Simulation summary

crystal	case	functional	remark	result
gas-phase reaction MoF3Cl2 → MoF2Cl2 + F	-	CCSD(T)//PBE0-D3(BJ)	-	bond dissociation energy at 298 K (as an enthalpy) 352.9 kJ mol⁻¹
ScCp3 adsorbed on bare Cu(111)	associative (non-dissociative) adsorption at 1.14 nm⁻²	r2SCAN+rVV10	partly dissociated, with a bond stretched by over 18%	shortest Sc_ads–Cu_surf bond distance 3.40 angstrom; shortest C_ads–Cu_surf bond distance 2.25 angstrom; largest change in d(Sc–C) from the free to the adsorbed molecule 2.146 angstrom; largest change in d(C–H) from the free to the adsorbed molecule 0.040 angstrom; largest C-C bond length change, adsorbed minus free molecule 0.029 angstrom